First-principles data

DFT-r2SCAN predicts that P2SeS4 (I-4) has an energy of formation of -0.12 eV per atom.

r²SCAN+U+rVV10 predicts that Ba4ZnScOsMoO12 (P63mc) has a net moment of 0.00 μB per atom.

r²SCAN+rVV10 predicts that YInHfTe5 (yttrium indium hafnium telluride) (P-3) has a density of 6.08 g/cm³, an energy above competing phases of 53 meV/atom, a cohesive energy of 4.25 eV/atom and a states at Fermi level of 0.18 per eV per atom.

DFT-r2SCAN gives the (001) face of Ca2RuNbO7 (calcium ruthenium niobium oxide) (Ima2) a surface energy of 1.19 J/m².

DFT-HSE06 predicts that potassium tetrafluoroargentate(III) (I4/mcm) has a calculated least direct gap of 3.97 eV and a calculated band gap with spin-orbit coupling of 3.85 eV.

DFT-r2SCAN predicts that Hf2GaSb3 (P-4m2) has a volume of 22.1 Å³ per atom.

DFT-r2SCAN predicts that germanium (I4/mmm) has an energy of formation of 0.10 eV per atom.

DFT-r2SCAN predicts that Y2Ti3B2 (Cm) has an energy of formation of -0.44 eV per atom.

DFT-r2SCAN predicts that Cs3OI (Pm-3m) has a shear modulus of 9 GPa and a Young's modulus of 24 GPa.

r²SCAN+rVV10 gives NiSn2Te3 (nickel tin telluride) (P-3m1) a largest atomic moment of 1.05 μB, a magnetisation of 0.00 T, a size of the spin polarisation at Fermi level of 0.00 % and a lead of parallel spins over the best other order of -55 meV per magnetic atom.

DFT-r2SCAN predicts that La2PdIrO6 (lanthanum palladium iridium oxide) (C2/c) has a calculated band gap of 0.60 eV.

DFT-r2SCAN predicts that CrMn intermetallic (Pm-3m) has a net moment of 0.36 μB per atom.

DFT-r2SCAN predicts that CuHf2O5 (P21) has a density of 9.23 g/cm³, an energy above competing phases of 91 meV/atom and a cohesive energy of 6.81 eV/atom.

derived from the RPA on formation and cohesion (on r²SCAN's orbitals) gives La2ScAlO6 (lanthanum scandium aluminum oxide) (P21/c) a formation energy per O atom by the RPA of -6.18 eV.

r²SCAN+DMFT at 600 K with a fixed double counting, paramagnetic predicts that Heusler Co2TaAl (double counting: fixed, bands: r2scan, kelvin: 600) has a paramagnet's gap by DMFT of 0.0 eV, a paramagnet's largest lasting local moment along one axis by DMFT of 0.40 μB and a largest instantaneous local moment along one axis by DMFT of 1.40 μB.

DFT-r2SCAN predicts that the (100) face of LiBaLaTeS2 (Pnma) has an ionization potential of 5.03 eV.